AgCuHgS4Si [I-4, No. 82]; evGW0@r²SCAN; theoretical band gap: 1.12 eV
AlBaCuSi2 [I-4m2, No. 119], (100) slab, 4.3 Å thin film; GGA-PBEsol; theoretical band gap: 0.00 eV
HfSeTe [P21/m, No. 11], 2D slab, 2 ML; r²SCAN+rVV10; theoretical band gap: 0.15 eV
CuGaSrZn2 [Imm2, No. 44], (010) slab, 8.5 Å thin film; vdW-DF3-opt1; theoretical band gap: 0.00 eV